First-principles data

formula  case  method  remark  Arrhenius activation energy of molecular desorption (250 °C) [eV]  log10 of the prefactor of molecular desorption in s⁻¹ (250 °C)  log10 of the rate constant of molecular desorption in s⁻¹ (150 °C)  log10 of the rate constant of molecular desorption in s⁻¹ (250 °C)
amorphous SiO2 with 4.1 OH per nm²  bis(ethylbenzene)molybdenum adsorbed on a full inhibitor layer of bis(dimethylamino)dimethylsilane (bound by SiMe2(NMe2)2 + H* → SiC4H12N* + C2H7N; 2.1 per nm²), 1.45 nm² cell  transition-state theory on r²SCAN+rVV10  not checked against measurements; one patch of a glass that a learned potential made; the slab has a lower form; with estimated vibrations  0.62  18.4  11.0  12.5